Simulation summary

r²SCAN gives orthorhombic MgWO4 (Cmcm) a ρ of 5.713 g/cm3, a ⟨dNN⟩ of 1.826 Å, a length of lattice vector a of 5.773 Å, a unit-cell parameter b of 8.635 Å, a length of lattice vector c of 6.348 Å and a W-site bond length averaged over the 4 nearest neighbours of 1.790 Å. As measured, MgWO4 (P2/c) has a density of 6841 kg/m³, or 6.841 g/cm³.

GGA-PBEsol predicts that hexagonal Sc4O2SbTe (P-6m2) has an electronic DOS in a window of about ±0.2 eV centered on the Fermi energy of 0.437 states/eV per atom, a shear modulus (VRH average) of 50.35 GPa, an E_VRH of 131.4 GPa, a C11 of 149.9 GPa, a C12 of 91.12 GPa and a C13 of 83.34 GPa.

r²SCAN gives orthorhombic Mg2AlNO2 (Cmc21) a me* of 0.33 m₀.

GGA-PBEsol gives tetragonal ordered NaCl0.5I0.5 (I-42d) an E_form of -1.54 eV/atom.

rVV10 gives trigonal ZnAt2 (P-3m1) (remark: without LO-TO splitting) a maximum zone-center phonon frequency (no LO-TO splitting) of 134 cm⁻¹.

r²SCAN predicts that rhombohedral Ti3S (R-3c) (remark: without LO-TO splitting) has a maximum zone-center phonon frequency (no LO-TO splitting) of 493 cm⁻¹.

r2SCAN+D3(BJ) predicts that orthorhombic ZnSiN2 (Pna21) (-0.5% biaxial strain in the (001) plane) has a strain energy Es of 0.784 meV per atom and a mean in-plane stress σ∥ (positive = tensile) of -2.491 GPa.

r²SCAN predicts that orthorhombic Ga3AlPAs3 (Pmm2) (+0.5% biaxial strain in the (001) plane) has a strain energy Es of 0.443 meV per atom and a mean in-plane stress σ∥ (positive = tensile) of 0.636 GPa.

HSE predicts that tetragonal Hf4CoAg (P4/mmm) has a magnetic moment per atom of 0.20 μB per atom.

GGA-PBEsol predicts that tetragonal MgBi2O6 (P42/mnm) (+3% uniaxial strain along [001], other dimensions held) has a lowest zone-center optical phonon frequency (negative if imaginary) of 66.16 cm⁻¹.

PET-OMat-S (machine-learned potential) predicts that tetragonal ZrW2Mo5 (I4/mmm) has a lowest zone-center optical phonon frequency (negative if imaginary) of 119.7 cm⁻¹.

PET-OMat-S (machine-learned potential) gives CaZr2Co2 (I4/mmm) a C44 of 27.81 GPa, a ν_VRH of 0.340, a vL (polycrystal) of 4.742 km/s, a transverse sound velocity vt of the polycrystalline aggregate of 2.334 km/s and a θD from elastic constants of 286.7 K.

CAM-B3LYP+SOC predicts that Cd2GeSe4 (I-42m) (+2.4% biaxial strain in the (001) plane, other dimensions held) has a theoretical Eg^dir of 4.454 eV.

HSE predicts that hexagonal CsAlSi (P63/mmc) has a theoretical bandgap of 0.52 eV.

r²SCAN gives 2H-SiC (P63mc) (+1.5% biaxial strain in the (11-20) plane) a lowest zone-center optical phonon frequency (negative if imaginary) of 270.1 cm⁻¹, a mean phonon thermal conductivity κph at a temperature of 300 K of 371.9 W/m·K, a lattice thermal conductivity κ⊥ (normal to c) at room temperature of 392.3 W/m·K, a c-axis lattice thermal conductivity at room temperature of 330.9 W/m·K and an isotropic average of the lattice thermal conductivity tensor at room temperature in the absence of isotopic disorder of 415.4 W/m·K. Measurements on unstrained SiC (4H, P63mc) find a thermal conductivity of 4.9 W/(cm K) (300 K) and a thermal conductivity of 345 W/(m K) (single crystal, along c, 300 K, semi-insulating). Measurements on unstrained SiC (6H, P63mc) find a thermal conductivity of 490 W/(m K) (single crystal, in the basal plane, 300 K, high purity).

r²SCAN predicts that NbS2F2 (P-1) (remark: doubtful: it includes the strain energy of another functional's geometry) has an E_form of -2.00 eV/atom.